Computed values

* trigonal WReS$_{3}$Te (P3m1, trigonal), +2.25% shear strain between [0001] and [1-100]: rVV10 density of states within about 0.2 eV of the Fermi energy 0.396 states/eV per atom, total energy per atom referenced to zero strain 0.359 meV atom⁻¹, shear stress component 0.243 GPa